VMo (Pm-3m), 1 + 1 superlattice by revTPSS -> cell volume per atom 14.2 A^3/atom
Cl$_3$Sn (C2/m), external pressure of 2 GPa by PET-OMAD-S+D3(BJ) (machine-learned potential) (remark: doubtful: the cells may differ in a second way, such as a distortion that only some of them made, so their differences needn't come from the stated change; without LO-TO splitting) -> highest phonon wavenumber at q = 0 (without LO–TO splitting) 381 cm-1